First-principles data

When Fe7Ga (I4/mmm, no. 139) is calculated with AM05, the magnetic moment per atom is 2.06 μB/atom. When SrLa2S2F4 (I4/mmm, no. 139) (-0.5% biaxial strain in the (001) plane) is calculated with hybrid DFT (HSE06), the theoretical Eg is 2.68 eV. We ran DFT-PBEsol on GaAl4PAs4 (Imm2, no. 44) and found that its wavenumber of the lowest-lying optical phonon at the Brillouin zone centre (negative if imaginary) is 73.37 1/cm, its average high-frequency dielectric constant is 9.866 and its orientationally averaged refractive index in the long-wavelength limit is 3.141. We ran r2SCAN-L on PdAuIn2 (P-3m1, no. 164) (+3% biaxial strain in the (0001) plane, other dimensions held) and found that its mean density of states in a window of roughly ±0.2 eV centred on EF is 0.441 states/eV per atom, its ⟨vF⟩ is 8.847 10⁵ m/s, its strain energy per atom is 18.45 meV/atom and its average in-plane stress (tensile positive) is 4.099 GPa. We ran hybrid DFT (HSE06) on Cs6OS2 (P-3m1) and found that its theoretical Eg is 3.04 eV. We ran DFT (r2SCAN) on Ni6AgSb (P-6m2, no. 187) and found that its density ρ is 9.749 g cm⁻³, its mean NN distance is 2.517 Å, its length of lattice vector a is 5.230 Å, its cell length c is 4.183 Å and its average of the 12 shortest interatomic distances from the Ag site is 2.619 Å. We ran DFT-PBEsol on TiNbMoGa (P4mm, no. 99) (remark: without LO-TO splitting) and found that its highest Γ-point phonon frequency is 276 1/cm. When Zn3Ir (I4/mmm, no. 139) (on the lattice of Zn3Al) is calculated with DFT-PBEsol, the mean density of states in a window of roughly ±0.2 eV centred on EF is 0.394 states/eV per atom, the ⟨vF⟩ is 6.611 10⁵ m/s, the Drude plasma energy ħω_p averaged over directions is 5.794 eV, the in-plane Drude plasma frequency is 5.476 eV, the free-carrier plasma energy in the c direction is 6.384 eV and the orientationally averaged ρλ figure of merit is 10.35 10⁻¹⁶ Ω m².